Calculated properties

| formula | space group | system | theory | density of states within about 0.4 eV of the Fermi level [states/eV per atom] |
|---|---|---|---|---|
| Co3Ni2Si10 | R-3m | -2% axial strain in the [1-100] direction | DFT (LDA) | 0.239 |
| NiAg11Sn3Sb | Pm | - | DFT (LDA) | 0.314 |